At the hybrid DFT (HSE06) level, Te-site I (site 3 of 3) in SiTe (P-3m1) (1 of 24 replaced) shows an average DOS within approximately ±0.4 eV of the Fermi level of 0.136 states/eV per atom.
At the DFT (LDA) level, Cs substituting for Rb in Rb2PdI6 (Fm-3m) (1 in 8) shows a calculated energy gap between occupied and unoccupied states of 0.024 eV.
At the DFT-PBEsol level, the (10-10) surface of IrRh2CoAl4 (R-3m) (6.0 Å film) shows a net magnetization of 0.01 μB per atom.
According to DFT-PBEsol, a neutral missing vanadium atom in VTe₄ (Cccm) (30 atoms per supercell) has a calculated energy gap between occupied and unoccupied states of 0.000 eV.
At the r²SCAN+D3(BJ)-ATM level, Bi₃SbS₃Te₃ (Cm) shows a calculated largest spacing between adjacent energy levels near the Fermi level of 0.647 eV and a calculated energy gap between occupied and unoccupied states of 0.647 eV.
At the DFT (r2SCAN) level, LaRh₂SbAs (P4/nmm) shows a mean atomic volume of 20.2 A^3/atom.
According to DFT (r2SCAN), the (110) surface of NbFe2In (Fm-3m) (4.3 Å film) (remark: doubtful: the reference from which the result counts may be unsound) has a surface energy γ of 1.46 J/m².
At the DFT (LDA) level, Rh-site Ru in RhIrAl₄ (P4/mmm) (1 of 4 replaced) shows an average DOS within approximately ±0.4 eV of the Fermi level of 0.343 states/eV per atom.
According to PBEsol+SOC, LiCa2TcH6 (Fm-3m) has a calculated largest spacing between adjacent energy levels near the Fermi level of 1.867 eV and a calculated energy gap between occupied and unoccupied states of 1.867 eV.
According to DFT (r2SCAN), Mg-site Au (10-fold site) in BaMg₈Al₄ (I4/mmm) (1 of 32 replaced) (remark: doubtful) has a substitution energy E_sub of -1.19 eV.
According to r²SCAN+D3(BJ)-ATM, In-site Sn (site 3 of 3) in Ca₂In₈Ga (Cmmm) (1 of 24 replaced) has an average DOS within approximately ±0.4 eV of the Fermi level of 0.413 states/eV per atom.
At the DFT (r2SCAN) level, CaLa2Pd2 (P4/mbm) shows a calculated band gap of 0.00 eV.
At the SevenNet-0+D3(BJ) (machine-learned potential) level, neutral antisite Se on the Te sublattice (site 3 of 6) in Bi₄Sb₂Se₃Te₆ (P3m1) (vs. pure elements, 60 atoms/cell) shows a formation energy E_f of -0.20 eV.
According to vdW-DF3-opt2, As-site Ge in Sc₄AsS₂ (P2₁/m) (1 of 4 replaced) has an average DOS within approximately ±0.4 eV of the Fermi level of 0.621 states/eV per atom.
According to DFT (r2SCAN), Mo substituting for Ti in Ruddlesden-Popper Sr2TiO4 (I4/mmm) (1 in 5) (remark: doubtful: the moment doesn't fit the electron count, so bands are partly filled on this k-mesh) has a net magnetic moment of the simulation cell (spin only) of 1.778 μ_B and a largest local magnetic moment (spin contribution) of 0.963 μ_B.
At the HSEsol level, the (001) facet of Mg₈PdAu₂ (Immm) (6.2 Å slab) (remark: doubtful) shows an average DOS within approximately ±0.2 eV of the Fermi level of 0.320 states/eV per atom.
At the PET-OMAD-S (machine-learned potential) level, a neutral missing Ir atom in Ir₂ZnGa (Fm-3m) (vs. pure elements, 32 atoms/cell) shows a formation energy E_f of 0.79 eV.
According to PET-MAD-S 1.6 (machine-learned potential), Al-site Zn (next to 4 P) in Al₄NP₃ (Amm2) (1 of 24 replaced) has a substitution energy E_sub of 1.32 eV.
At the GAM level, Mg-site In in Mg₂TiSn (P4/mmm) (1 of 16 replaced) shows an average DOS within approximately ±0.4 eV of the Fermi level of 0.702 states/eV per atom.
According to DFT (r2SCAN), Sc₂Fe₄SiGeC₂ (Amm2) has a ΔE_f of -0.31 eV per atom.
At the DFT (r2SCAN) level, the (110) surface of ScRhCoIn (F-43m) (8.8 Å film) shows a work function Φ of 4.18 eV.
At the DFT (LDA) level, VTaO4 (P21/c) shows a net magnetization of 0.33 μB per atom.
According to DFT-PBEsol, Mg₃NiAu₂ (P4/mmm) has an average DOS within approximately ±0.4 eV of the Fermi level of 0.375 states/eV per atom.
According to MACE-MPA-0 (machine-learned potential), RbKNaReO₄ (I-4) has a G_VRH of 16.96 GPa, a VRH Young's modulus of 43.73 GPa, a C11 of 76.25 GPa, a C12 of 15.68 GPa, a C13 of 22.41 GPa and a C33 of 44.21 GPa.